Simulation summary

intermetallic Y2Fe2In (Cmmm, orthorhombic), +0.8% (010) biaxial strain; SevenNet-l3i5 (machine-learned potential); volume: 21.4 Å^3/atom
PrAg7O12 (Im-3), +2.25% uniaxial strain along [110]; SevenNet-l3i5 (machine-learned potential); volume: 12.9 Å^3/atom